At the PET-MAD-S 1.6 (machine-learned potential) level, Cu8Se (I4/mmm) shows a VRH shear modulus G of 36.21 GPa, an E_Hill of 98.66 GPa, a second-order elastic constant C11 of 160.6 GPa, a second-order elastic constant C12 of 87.90 GPa, a second-order elastic constant C13 of 106.9 GPa and a second-order elastic constant C33 of 151.3 GPa.
At the SevenNet-0+D3(BJ) (machine-learned potential) level, Pt2S3Se (C2/m) (remark: doubtful: it relaxed to a cell whose proportions differ from the given one's by over 8%) shows an average volume per atom of 19 Å^3/atom.
According to DFT-r2SCAN, a lead dopant on a magnesium site (Pb(Mg)) in akimotoite (MgSiO3) (1 out of 8) has a lattice constant a of 4.790 Å, a length of lattice vector c of 13.94 Å, a ⟨d⟩ from the doped site to its 6 NNs of 2.365 Å and a ΔV_atom/V_atom of 5.372 %.
At the DFT-HSE06 level, a neutral ruthenium-on-scandium antisite defect (Ru(Sc)) (4-fold site) in Sc4RuZn (P4/mmm) (24-atom supercell) (remark: doubtful) shows a net magnetic moment of the simulation cell (spin only) of 3 μB.